r²SCAN run on Ta2Pt3 (P3m1, No. 156), P = 12 GPa finished: atomic volume = 16 Å^3/atom
PET-MAD-S 1.6 (machine-learned potential) run on Cu4Sc4Se7S (Imm2, No. 44) finished: atomic volume = 24 Å^3/atom
GGA-PBEsol run on InGa2BN4 (P-4m2, No. 115) finished: atomic volume = 11 Å^3/atom
r²SCAN run on Zr2PdCu (P4/mmm, No. 123), ε_[110] = +2%, uniaxial finished: atomic volume = 18 Å^3/atom
GGA-PBEsol run on Fe2Si (P-3m1, No. 164), ε_[0001] = +0.8%, uniaxial finished: atomic volume = 10 Å^3/atom
r²SCAN run on Pb4SSe2Te (I-42m) finished: atomic volume = 41 Å^3/atom
MACE-MPA-0 (machine-learned potential) run on BaSr2S3 (C2/m, No. 12) finished: atomic volume = 30 Å^3/atom
PET-OMAD-S (machine-learned potential) run on Sc2Au2Zn3 (C2/m, No. 12) finished: atomic volume = 17 Å^3/atom
EAM (force field) run on CoPtNi2 (P4/mmm, No. 123) finished: atomic volume = 12 Å^3/atom
GGA-PBEsol run on SrCoGaO6 (P312) finished: atomic volume = 13 Å^3/atom
PET-OMat-S (machine-learned potential) run on HfSe2 (Pca21, No. 29) finished: atomic volume = 23 Å^3/atom
PET-OMat-S (machine-learned potential) run on Li4MnVAs3O12 (P1, No. 1) finished: atomic volume = 13 Å^3/atom